Formula, Space group, System, Functional, Drude plasma frequency [eV]
BaPb3Zn, Pm-3m, -, "r2SCAN, from the optical spectrum", 5.21
INiSe, Pmmn, -, "r2SCAN+rVV10, from the optical spectrum", 2.58
Li3SrGeN2, P21/m, "wavelength: 633, thickness: 10", "r2SCAN+rVV10, from the optical spectrum", 2.94
MgPdSn, F-43m, -, "r2SCAN, from the optical spectrum", 7.57
BiLi2Mg, Fm-3m, -, "r2SCAN, from the optical spectrum", 5.97
CuNaP, P63/mmc, -, "r2SCAN+rVV10, from the optical spectrum", 5.23
C2SiTi3, P63/mmc, -, "r2SCAN, from the optical spectrum", 4.29
Al4CaY, F-43m, -, "r2SCAN, from the optical spectrum", 4.38
CaSeTe2Y2, Immm, -, "r2SCAN+rVV10, from the optical spectrum", 4.18
Sr2Pt, R-3m, "wavelength: 633, thickness: 10", "PBEsol, from the optical spectrum", 2.62
AcSTe2, Cmcm, -, "r2SCAN+rVV10, from the optical spectrum", 6.40
BaPtSb, P-6m2, -, "r2SCAN, from the optical spectrum", 4.28
Chevrel phase LiMo6S8, -, -, "r2SCAN, from the optical spectrum", 1.82
Hg4NbCl6, P-31m, -, "r2SCAN+rVV10, from the optical spectrum", 4.82
Cu2Ir3Pt4, P-3m1, -, "r2SCAN+rVV10, from the optical spectrum", 7.03
In8MgSr, P4/m, "wavelength: 633, thickness: 10", "PBEsol, from the optical spectrum", 5.84